Q: What does HSE06 on r2SCAN geometries give for a Ga atom (neighbours O at 1.84, 1.85 and 1.85 Å; nearest metal Ga at 2.77 Å; 1.82 Å from the defect) at an O vacancy (charge +1; the missing O was bonded to 2 Ga and 1 Zn; nearest metals Ga at 1.6 Å, Ga at 1.8 Å, Zn at 2.0 Å, Zn at 3.1 Å and Ga at 3.7 Å) in low-density non-crystalline InGaZnO₄ (mass density 5.24 g/cm³) (remark: a learned potential made the glass; this form is never the stable one in HSE06)?
A: The local s spin magnetization inside the PAW sphere is 0.034 electrons, the atomic p spin population (PAW sphere) is 0.070 electrons and the n_d↑ − n_d↓ in the atom's PAW sphere is 0.021 electrons.